Simulation summary

## monoclinic ScAl₇N₈ (Cm, monoclinic), Sc-site Cd, an ordered alloy
DD-RSH-CAM results
remark: this method missed its lab check on levels
zero-phonon line energy E_ZPL for capture of an electron by the defect with charge 0: 4.28 eV
Franck-Condon shift dFC for capture of an electron by a center of charge 0: 0.71 eV
mean phonon energy Eph for capture of an electron by the 0 charge state: 73 meV
lower bound on the electron–phonon coupling strength (Huang–Rhys S) for electron capture at defect charge 0: 9.7
classical barrier for nonradiative electron capture in the 0 charge state: 4.46 eV
emission peak energy for radiative electron capture in charge state 0: 3.57 eV

## reaction Pt(CH3)3(Cp)* → Pt(cyclo[CCHCHCHCH])(CH3)3* + H* on Si-terminated PtSi(011) (axes b < a < c) precovered with 5.7 I per nm², 1.58 nm² cell
optB88-vdW//rev-vdW-DF2 results
remark: the same calculation in rev-vdW-DF2 missed its lab check on clean surfaces' barriers; the layer rearranges into a higher form than its reference, and a lower one may exist
ETS − E(gas-phase reactant): 1.31 eV

## bare β-Si3N4(10-10), O atom (bonded to H and C, and to Si of the surface) of intact adsorbed MeOH, coverage 0.76 per nm²
r2SCAN ΔSCF on r2SCAN+rVV10 geometries results
remark: its lab check passed, but had no case like this
O 1s core-level binding energy (CLBE, from the surface's pre-adsorption vacuum level, aligned to one measured peak): 542.23 eV

## amorphous In-Zn oxide (In:Zn = 1:5), Zn atom (bonded to 4 O; 2.03 Å from the defect) at an O vacancy (charge +2; the missing O was bonded to 2 In and 2 Zn; nearest metals Zn at 2.0 Å, In at 2.4 Å, Zn at 2.6 Å, In at 2.9 Å and Zn at 3.3 Å)
DFT-r2SCAN results
remark: such values missed their lab check; a learned potential made the glass
electric quadrupole interaction constant C_Q(⁶⁷Zn): 24.4 MHz
electric field gradient asymmetry parameter: 0.48

## rutile GeO₂:Sn (P42/mnm) with Sn_Ge on 6.25% of Ge sites, 2.2×10²¹ cm⁻³, periodic array of neutral dopants, at the undoped r2SCAN lattice, no spin-orbit coupling
LAK on r2SCAN geometries results
remark: not checked against measurements
shift of the valence band maximum on doping, referenced to the host atomic cores: -0.025 eV
remaining spectral weight at the top of the valence band: 99 %
percentage contribution of tin to the valence band maximum (VBM): 0.0 %
EC(doped) − EC(undoped) with the host cores aligned: 0.130 eV
band-unfolding weight of the CBM state: 98 %
fraction of the conduction band edge state on tin: 3.1 %

## copper (Fm3̄m, cubic), ordered alloy with selenium at a site fraction x = 1/16 on the copper sublattice, neutral Cu15Se cell of symmetry Im-3m
RPBE results
mean a-axis lattice parameter in terms of the host cell: 3.722 Å

## Al(CH3CH(CH2)CH3)2I adsorbed on Al-terminated D023-ZrAl3(110)
detailed balance with unit sticking on r2SCAN+rVV10//rev-vdW-DF2 results
remark: the same calculation in rev-vdW-DF2 missed its lab check on binding energies; some starts fell apart, so it may be short-lived
common logarithm of the desorption rate coefficient k_des in s⁻¹ at 200 °C: 0.8
common logarithm of the desorption rate coefficient k_des in s⁻¹ at 300 °C: 3.9
common logarithm of the desorption rate coefficient k_des in s⁻¹ at 400 °C: 6.1

## amorphous HfOF2, reaction HfH3* + F* + SiH4(g) → HfH4* + SiH3F(g) at a top Hf atom (originally bonded to 6 F), 1.39 nm² cell
rev-vdW-DF2//r2SCAN+rVV10 results
remark: not checked against measurements; one site of one small amorphous model
energy of reaction for ligand uptake: 0.69 eV

## amorphous Y2Si2O7, reaction Si-O + NH3 → Si-NH2 + H-O of one molecule with one Si-O bond, at one 1.65 Å bond picked for a low product, with the attacked Si bonded to 4 O, and the leaving O to 1 Si and 2 Y at angles of 92° and 122° to the bond
transition-state theory on r2SCAN+rVV10 results
remark: not checked against measurements; a learned potential made the glass; other bonds change too; the search is unsure in glasses with a metal; rough, as the saddle's unstable mode wasn't resolved; no tunnelling or back reaction
base-10 logarithm of the per-bond reaction rate in s⁻¹ under equilibrium with the gas phase (p = 1 bar, T = 400 °C): -12.2
base-10 logarithm of the per-bond reaction rate in s⁻¹ under equilibrium with the gas phase (p = 1 bar, T = 900 °C): -5.3

## gaseous SbH2(NH2), name: amidodihydridoantimony
binary-encounter-Bethe (BEB) theory on G0W0 levels//ωB97X-D3(BJ) results
remark: not checked against measurements
E(σ_max) for electron-impact ionization: 62 eV

## α-cristobalite SiO₂(101) bearing 2.4 trimethylsiloxy groups and 2.4 OH per nm², one impact of a neutral 25 eV Ar atom, incident along the normal, aimed at a point 0.1 Å from the highest Si atom, on a line that passes 0.87 Å from H 2.2 Å above the top and 1.28 Å from C 1.2 Å above the top, slab at 0 K
PBEsol on r2SCAN geometries results
remark: not checked against measurements; a longer run might end differently; one trajectory, not a mean
permanent energy change of the relaxed substrate and any sputtered or scattered species at rest, referenced to the unbombarded substrate and free projectile: 4.39 eV

## the reaction MoI4* → MoI3* + I* on Si-terminated Mo3Si(110) precovered with 3.7 N(CH3)2 per nm², 1.35 nm² cell
harmonic transition-state theory on RPBE//rev-vdW-DF2 results
remark: the barrier may be too high, as the path starts above the reactants' lowest state; the layer rearranges into a higher form than its reference, and a lower one may exist; the search may have missed a lower arrangement of the layer; any barrier to entering the layer is left out; may be too fast, as any rise to the separated fragments isn't counted
decadic logarithm of the reactive sticking coefficient at 300 °C in the absence of blocking by the layer: -33.1

## dissociation of adsorbed MoOF₄ into adsorbed MoF₄ and O on NH-precovered Mo(110) (10.7 NH per nm²), 1.12 nm² cell
harmonic transition-state theory on RPBE//rev-vdW-DF2 results
remark: the barrier may be too high, as the path starts above the reactants' lowest state; the layer rearranges into a higher form than its reference, and a lower one may exist; no saddle, and the path may rise further; may be too fast, as any rise to the separated fragments isn't counted
decadic logarithm of the forward rate coefficient in s⁻¹ at 200 °C: 2.8
decadic logarithm of the forward rate coefficient in s⁻¹ at 300 °C: 4.5
decadic logarithm of the forward rate coefficient in s⁻¹ at 400 °C: 5.8
decadic logarithm of the reactive sticking coefficient at 300 °C in the absence of blocking by the layer: -7.6

## CuCl2(001), reaction Cu* + 2 Cl* + CH3SH(g) → Cu vacancy + CuCl(SCH3)(g) + HCl(g) at a top Cu atom (originally bonded to 4 Cl), 1.67 nm² cell
r2SCAN+rVV10 results
remark: this method missed its lab check on which materials etch; a lower magnetic state may exist
overall reaction energy per removed atom: 3.34 eV

## W(110)/m-HfO₂(010)/W(110) stack with 5.6 extra O atoms per nm², O atom (bonded to 2 W at 2.08 to 2.23 Å, 1 Hf at 2.17 Å and 1 La at 2.79 Å; bonded to the added La; 1.7 Å into the monoclinic HfO2(010) from the electrode's outer plane) at La on Hf's site (2.7 Å into the monoclinic HfO2(010) from the electrode's outer plane) in a stack
PBEsol ΔSCF on r2SCAN geometries results
remark: atoms' shifts narrowly missed their lab check; one small model of the interface; includes a wider rearrangement of the stack; atoms move off their sites
EB(O 1s, with defect) − EB(O 1s, same atom without defect): -0.60 eV
initial-state contribution to the O 1s core-level shift relative to the same atom without the defect: -0.63 eV
final-state (screening) contribution to the O 1s binding energy shift relative to the same atom in the defect-free structure: 0.03 eV

## WC-type tantalum nitride, vacancy-assisted diffusion of substitutional Pd on Ta sites, path: the lowest for long-range travel within one plane
RPBE results
remark: a rival form or path lies close; not checked against measurements
migration volume ΔVm = ∂Em/∂P: 3.3 Å³
biaxial strain sensitivity of the activation energy for migration, (001) plane, tension positive: -152 meV/%
minimum strain derivative of the migration barrier over orientations, uniaxial stress along [100] (tensile strain positive): -91 meV/%
maximum strain derivative of the migration barrier over orientations, uniaxial stress along [100] (tensile strain positive): 20 meV/%